First-principles data

At the PBEsol level, chalcopyrite BeGeN2 shows a formation enthalpy of -0.72 eV atom⁻¹.

At the SevenNet-0 (machine-learned potential) level, BaMgTiSe4 (space group P4/nbm) shows a formation enthalpy of -1.45 eV atom⁻¹.

Measurements on SrAl2O4 (P21) find a refractive index of 1.663 (at 589 nm, greatest principal value). According to HSE06+BSE, SrAl2O4 (space group P21/m) has a binding energy E_bind of the lowest momentum-direct exciton of 0.948 eV, a lowest bright exciton energy of 5.691 eV and a n at 589 nm including e–h interaction of 1.817.

According to r²SCAN0, SrCaLi2P2 (strontium calcium lithium phosphide) (space group P-3m1) has a calculated lowest direct bandgap of 3.157 eV.

According to PBEsol, AgCuO2 (silver copper oxide) (space group Pmna) has a formation enthalpy of -0.37 eV atom⁻¹.

According to r2SCAN, Sn5Ge2Si3 (space group R3m) (remark: without LO-TO splitting) has a maximum zone-center phonon frequency (no LO-TO splitting) of 359 1/cm.

At the DD-r²SCANH level, CdI2-type SiS2 (space group P-3m1) (+2.4% shear strain between [11-20] and [0001]) shows a calculated band-gap energy of 2.50 eV.

According to PBEsol, Pd5Cu intermetallic (space group P4/mmm) has a volume of 14.0 Å^3/atom.

According to PBEsol, Na2AgTlBr2Cl4 (space group P1) (remark: doubtful) has an orientationally averaged effective hole mass (harmonic average) of 1.380 m_0.

According to PBEsol, Li2BaO2 (lithium barium oxide) (space group P-3m1) (remark: doubtful) has an orientationally averaged effective hole mass (harmonic average) of 1.575 m_0.

According to LDA, SrPdF6 (strontium palladium fluoride) (space group Fm-3m) (biaxially strained by +2% in the (001) plane) has a calculated lowest direct bandgap of 2.064 eV.

At the PET-OMat-S (machine-learned potential) level, VRh4 intermetallic (space group I4/m) shows a volume of 13.9 Å^3/atom.